First-principles data

Si3C (space group R3m), -1% uniaxial strain along [0001] by PET-OMAD-S (machine-learned potential) -> lowest optical phonon at the zone centre (negative if imaginary) 146.4 cm⁻¹
orthorhombic Ba3HfTi2O9 (space group Pmm2, #25) by MACE-MPA-0 (machine-learned potential) -> lowest optical phonon at the zone centre (negative if imaginary) -220.2 cm⁻¹